Calculated properties

Q: What does DFT-r2SCAN give for a cobalt-for-nickel substitution (site 2 of 3) in PtNi3Si4 (Pm) (sublattice concentration 1/12)?
A: The ΔE_sub is -0.1 eV.

Task: estimate the DFT (LDA) result for a fluorine-for-oxygen substitution (site 1 of 3) in ordered Ge0.25Si0.75O2 (C2/m) (sublattice concentration 1/24) (remark: doubtful: it includes the strain energy of another functional's geometry).
Answer: ΔE_sub 3.0 eV

Q: What does MACE-MPA-0 (machine-learned potential) give for a ruthenium-for-tantalum substitution (site 1 of 2) in ordered Ta0.5Nb0.5C (P-6m2) (sublattice concentration 1/9)?
A: The ΔE_sub is 2.7 eV.

Task: estimate the DFT-PBE result for an iron-for-palladium substitution in PdPtSi (F-43m) (sublattice concentration 1/8) (remark: doubtful).
Answer: ΔE_sub 0.5 eV

Task: estimate the PET-OMat-S+D3(BJ) (machine-learned potential) result for a mercury-for-indium substitution (site 2 of 2) in epsilon-InSe (sublattice concentration 1/16).
Answer: ΔE_sub 0.9 eV

Q: What does DFT-r2SCAN give for a substitutional rhenium impurity in Mo (Im-3m) (sublattice concentration 1/32)?
A: The ΔE_sub is 0.0 eV.

Task: estimate the PET-OMat-S (machine-learned potential) result for a silicon-for-antimony substitution in famatinite (Cu3SbS4) (sublattice concentration 1/4).
Answer: ΔE_sub -1.6 eV

Task: estimate the DFT-r2SCAN result for an aluminum-for-selenium substitution in CdK2Se2O6 (R-3m) (sublattice concentration 1/8) (remark: doubtful: two programs disagree under PBEsol).
Answer: ΔE_sub -1.9 eV